{"compound": "Sc₃CoPt₂", "space_group": "P4/mmm", "method": "BLYP", "near-Fermi-level density of states (DOS, window half-width ≈ 0.2 eV) [states/eV per atom]": 0.564, "spin polarisation of the electronic states near the Fermi level [%]": 2.29, "maximum site-projected spin moment [μ_B]": 0.871}
{"compound": "CrAg₃S₄", "space_group": "P4̄3m", "method": "r2SCAN", "near-Fermi-level density of states (DOS, window half-width ≈ 0.2 eV) [states/eV per atom]": 0.555, "spin polarisation of the electronic states near the Fermi level [%]": 49.66, "maximum site-projected spin moment [μ_B]": 1.760}
{"compound": "ZrCu₂Zn", "space_group": "Fm3̄m", "method": "HSE06", "near-Fermi-level density of states (DOS, window half-width ≈ 0.2 eV) [states/eV per atom]": 0.249, "⟨v_F⟩ [10⁵ m/s]": 6.708}
{"compound": "Rh₂Cu₃", "space_group": "R3̄m", "system": "(0001) plane strained biaxially by +0.5%", "method": "PBEsol", "near-Fermi-level density of states (DOS, window half-width ≈ 0.2 eV) [states/eV per atom]": 0.865, "strain energy [meV/atom]": 0.883, "mean biaxial stress (tension positive) [GPa]": 2.026}
{"compound": "CaLaAuCu", "space_group": "Amm2", "system": "at the lattice parameters of CaLaPdCu", "method": "WC", "near-Fermi-level density of states (DOS, window half-width ≈ 0.2 eV) [states/eV per atom]": 0.742, "⟨v_F⟩ [10⁵ m/s]": 3.505}
{"compound": "SnTiGe₂Te₂", "space_group": "P4mm", "method": "WC", "near-Fermi-level density of states (DOS, window half-width ≈ 0.2 eV) [states/eV per atom]": 0.436}
{"compound": "HfNb₂N", "space_group": "P4/nmm", "method": "LDA", "remark": "doubtful: the average over energy may be far from the value at the Fermi level itself, and can even change the other way", "near-Fermi-level density of states (DOS, window half-width ≈ 0.2 eV) [states/eV per atom]": 0.813}
{"compound": "SnSe", "space_group": "P3m1", "system": "(0001) plane strained biaxially by +1.2%", "method": "r²SCAN+rVV10", "near-Fermi-level density of states (DOS, window half-width ≈ 0.2 eV) [states/eV per atom]": 0.038, "strain energy [meV/atom]": 1.469, "mean biaxial stress (tension positive) [GPa]": 0.640}
{"compound": "NbNi₅", "space_group": "Cmmm", "method": "vdW-DF-cx", "near-Fermi-level density of states (DOS, window half-width ≈ 0.2 eV) [states/eV per atom]": 0.839}
{"compound": "PtAl₇", "space_group": "Fm3̄m", "method": "rev-vdW-DF2", "remark": "doubtful", "near-Fermi-level density of states (DOS, window half-width ≈ 0.2 eV) [states/eV per atom]": 0.407}
{"compound": "In₂Ga₂As₃Sb", "space_group": "R3m", "method": "PBEsol", "near-Fermi-level density of states (DOS, window half-width ≈ 0.2 eV) [states/eV per atom]": 0.037, "Hill shear modulus [GPa]": 29.56, "VRH-averaged elastic modulus E [GPa]": 75.58, "elastic modulus C11 [GPa]": 100.2, "elastic modulus C12 [GPa]": 37.81, "elastic modulus C13 [GPa]": 31.07}
{"compound": "ZnPbAs₂", "space_group": "I4̄2d", "system": "at a pressure of 2 GPa", "method": "PBEsol", "near-Fermi-level density of states (DOS, window half-width ≈ 0.2 eV) [states/eV per atom]": 0.061}
{"compound": "NiAs-type ScTe", "space_group": "P63/mmc", "system": "+3% uniaxial strain along [11-20], other dimensions held", "method": "r2SCAN", "near-Fermi-level density of states (DOS, window half-width ≈ 0.2 eV) [states/eV per atom]": 0.813}
{"compound": "MgCdPt₂In₂", "space_group": "P4̄m2", "method": "BEEF-vdW", "near-Fermi-level density of states (DOS, window half-width ≈ 0.2 eV) [states/eV per atom]": 0.430}
{"compound": "Al4N2PSb", "space_group": "Cm", "method": "LDA", "near-Fermi-level density of states (DOS, window half-width ≈ 0.2 eV) [states/eV per atom]": 0.267}
{"compound": "MgZrZn₂", "space_group": "P4/mmm", "method": "vdW-DF-cx", "near-Fermi-level density of states (DOS, window half-width ≈ 0.2 eV) [states/eV per atom]": 0.522, "⟨v_F⟩ [10⁵ m/s]": 5.066}